{"compound": "Zr3S3Se2Te", "space_group": "P3m1", "system": "-2.4% biaxial strain in the (0001) plane, other dimensions held", "method": "HSE06+D3(BJ)", "theoretical VBM–CBM gap [eV]": 0.00}
{"compound": "La3ZnN3", "space_group": "P4/mmm", "method": "BEEF-vdW", "density of electronic states g(E) within roughly 0.2 eV on either side of the Fermi level [states/eV per atom]": 0.419}